DFT results

With PBEsol, we obtain for GeHf2N4 (space group #6) a m_e* of 0.41 m_0.
Calculations on 1T-hafnium disulphide (-2% uniaxial strain along [1-100]) with r²SCAN+D3(BJ)-ATM yield an energy relative to the unstrained structure of 4.140 meV/atom and a uniaxial stress σ (positive in tension) of -2.949 GPa.
With PBEsol, we obtain for NiPd (space group #221) (at 1.5 GPa) (remark: doubtful) a spin polarisation in the vicinity of the Fermi level of -47.70 %.
Calculations on As2Ga3InSb2 (space group #38) with PBE (remark: without LO-TO splitting) yield a highest Γ-point phonon frequency of 219 1/cm.
Calculations on CoFe2NiPd2 (space group #38) (-1.5% uniaxial strain along [010]) with PET-OMat-S (machine-learned potential) yield an average volume per atom of 12.8 Å^3/atom.
Calculations on Ge2Ni2Th (space group #139) (-0.75% biaxial strain in the (001) plane) with PBEsol yield an electronic density of states near the Fermi level (within about 0.2 eV) of 0.596 states/eV per atom, an energy relative to the unstrained structure of 1.225 meV/atom and a mean biaxial stress (tension positive) of -1.644 GPa.
With LDA, we obtain for AlCu (space group #187) (-0.75% uniaxial strain along [0001]) (remark: without LO-TO splitting) a highest Γ-point phonon frequency of 327 1/cm.
With PET-OMat-S+D3(BJ) (machine-learned potential), we obtain for Al2SeS (space group P-6m2) a Hill shear modulus of 18.41 GPa, a Hill-averaged Young's modulus of 46.32 GPa, a C11 of 96.17 GPa, a C12 of 30.17 GPa, a C13 of 11.13 GPa and a C33 of 34.01 GPa.